Simulation summary

ZrO2 [P42/nmc, tetragonal], -3.6% biaxial strain in the (110) plane, other dimensions held by MACE-MPA-0 (machine-learned potential) -> energy relative to the unstrained cell 46.30 meV/atom, mean in-plane stress, positive in tension -19.45 GPa
LiInS2 [Pmmm, orthorhombic] by SCAN -> calculated band gap 0.4 eV; vs measured: LiInS2 (Pna21): band gap = 3.6 eV
In2GaAlP4 [Pmm2, orthorhombic] by PET-MAD-S 1.6+D3(BJ) (machine-learned potential) -> bulk modulus 74 GPa
tetragonal CaMnO3 by GGA-PBE -> largest spin moment on one atom 2.541 μB; vs measured: CaMnO3 (orthorhombic perovskite, Pnma): ordered moment = 2.75 μB (for Mn)
Ta2Se8I [I422, tetragonal], +1.6% biaxial strain in the (001) plane by GGA-PBE -> energy relative to the unstrained cell 0.823 meV/atom, mean in-plane stress, positive in tension 0.494 GPa
HfSn3S3Se5 [Pm, monoclinic], -1.5% biaxial strain in the (001) plane by PBE+D3(BJ) -> lattice constant a 6.446 Å, lattice constant b 3.682 Å, lattice constant c 12.10 Å, density 5.930 g/cm³, mean distance to the nearest neighbour 2.610 Å, shortest distance from Se to its first shell of neighbours 2.667 Å
YScGaN3 [Imm2, orthorhombic] by GGA-PBE -> hole mass (harmonic mean over directions) 0.571 m_e
KNaFeF4 [I4mm, tetragonal], +2% uniaxial strain along [001] by SevenNet-l3i5+D3(BJ) (machine-learned potential) -> energy relative to the unstrained cell 1.271 meV/atom, uniaxial stress, positive in tension 1.300 GPa
Li2TaNbO6 [Fm-3m, cubic] by WC -> calculated band gap 2.0 eV
ZnTlInO4 [R3m, rhombohedral] by SevenNet-l3i5+D3(BJ) (machine-learned potential) -> formation energy -1.2 eV per atom
CdI2-type MnI2 by HSE06 hybrid DFT (remark: not the ground state) -> largest spin moment on one atom 4.524 μB; vs measured: ordered moment = 4.6 μB (CdI2 type, for Mn, helimagnetic phase)
AgCrSe2 [R3m, rhombohedral], +1% biaxial strain in the (0001) plane by DFT-LDA -> lowest optical phonon at the zone centre (negative if imaginary) 57.97 cm⁻¹
MgCd2S3 [P63mc, hexagonal], -2% biaxial strain in the (10-10) plane by HSE06@PBE -> calculated band gap 2.6 eV
TaWC2 [R-3m, rhombohedral] by MACE-MPA-0 (machine-learned potential) -> formation energy -0.2 eV per atom
CuAu-ordered GaAlN2 [P-4m2, tetragonal] by PET-OMat-S (machine-learned potential) -> volume 11 Å³ per atom
WMoS4 [P-3m1, trigonal] by PBE+D3(BJ) -> formation energy -1.0 eV per atom